Computed values

- V2Be3Si (R-3m, #166): DFT (r2SCAN) formation enthalpy -0.5 eV atom⁻¹
- lead zirconate titanate 50/50 (R3m, #160): DFT (r2SCAN) magnetization M 0.0 μ_B/atom